Computed values

[diffusion Monte Carlo on cohesion (with LDA's fixed nodes, against r2SCAN)] hexagonal sodium strontium phosphide NaSrP (P-62m, #189): correction by diffusion Monte Carlo to the cohesive energy = -0.06 eV per atom
[diffusion Monte Carlo on cohesion (with LDA's fixed nodes, against r2SCAN+rVV10)] Ruddlesden-Popper O4Sr2Zr (I4/mmm, #139): correction by diffusion Monte Carlo to the cohesive energy = -0.15 eV per atom
[diffusion Monte Carlo on cohesion (with LDA's fixed nodes, against r2SCAN)] rhombohedral AlO3Sb (R-3, #148): correction by diffusion Monte Carlo to the cohesive energy = 0.00 eV per atom
[diffusion Monte Carlo on cohesion (with LDA's fixed nodes, against r2SCAN)] monoclinic magnesium zirconium oxide MgZr4O9 (C2/m, #12): correction by diffusion Monte Carlo to the cohesive energy = 0.10 eV per atom
[diffusion Monte Carlo on cohesion (with LDA's fixed nodes, against r2SCAN)] β-trilithium phosphate: correction by diffusion Monte Carlo to the cohesive energy = 0.05 eV per atom
[diffusion Monte Carlo on cohesion (with LDA's fixed nodes, against r2SCAN)] triclinic scandium selenide ScSe5 (P-1, #2): correction by diffusion Monte Carlo to the cohesive energy = -0.07 eV per atom
[diffusion Monte Carlo on cohesion (with LDA's fixed nodes, against r2SCAN+rVV10)] CsBrF4 (Immm): correction by diffusion Monte Carlo to the cohesive energy = -0.22 eV per atom
[diffusion Monte Carlo on cohesion (with LDA's fixed nodes, against r2SCAN)] trigonal ordered Ba0.5Sr0.5CaSiO4 (P-3, #147): correction by diffusion Monte Carlo to the cohesive energy = -0.05 eV per atom
[diffusion Monte Carlo on cohesion (with LDA's fixed nodes, against r2SCAN)] cubic K3Sb (Fm-3m): correction by diffusion Monte Carlo to the cohesive energy = 0.06 eV per atom
[diffusion Monte Carlo on cohesion (with LDA's fixed nodes, against r2SCAN)] Al2SiTe (I-42d): correction by diffusion Monte Carlo to the cohesive energy = 0.02 eV per atom
[diffusion Monte Carlo on cohesion (with LDA's fixed nodes, against r2SCAN)] triclinic calcium dihydrogen phosphate (CaH4P2O8) (P-1, #2): correction by diffusion Monte Carlo to the cohesive energy = -0.05 eV per atom
[diffusion Monte Carlo on cohesion (with LDA's fixed nodes, against r2SCAN+rVV10)] monoclinic Br2Ca3O6Te2 (C2/m, #12): correction by diffusion Monte Carlo to the cohesive energy = -0.23 eV per atom
[diffusion Monte Carlo on cohesion (with LDA's fixed nodes, against r2SCAN)] monoclinic barium disulfide (BaS2) (C2/c, #15): correction by diffusion Monte Carlo to the cohesive energy = -0.02 eV per atom
[diffusion Monte Carlo on cohesion (with LDA's fixed nodes, against r2SCAN)] monoclinic strontium selenite (SrSeO3) (P21/m, #11): correction by diffusion Monte Carlo to the cohesive energy = -0.08 eV per atom
[diffusion Monte Carlo on cohesion (with LDA's fixed nodes, against r2SCAN+rVV10)] monoclinic SrC4H4O6·H2O (P21, #4): correction by diffusion Monte Carlo to the cohesive energy = -0.08 eV per atom
[diffusion Monte Carlo on cohesion (with LDA's fixed nodes, against r2SCAN+rVV10)] tetragonal ordered MgTe0.25Se0.75 (I-42m, #121): correction by diffusion Monte Carlo to the cohesive energy = -0.12 eV per atom